Simulation summary

At the r²SCAN+rVV10 level, a Ga atom (in C4H10GaO3; bonded to 2 C, and to O of the surface) of the adsorbed product of the step O-GaEt2* + O3 → O-GaEt(CH2CH2-OOOH)* (earlier: GaEt3 binds at O-H and loses Et as C2H6) on α-cristobalite SiO2(101) with 4.9 single silanols per nm² (coverage 0.61 per nm²) (remark: the product may have lower forms) shows a bond length d(Ga-C) of 1.96 Å, an adsorbate–substrate bond distance d(Ga–O) of 1.89 Å and a height z (z = 0 at the top heavy atom of the adsorbate-free surface) of 1.1 Å.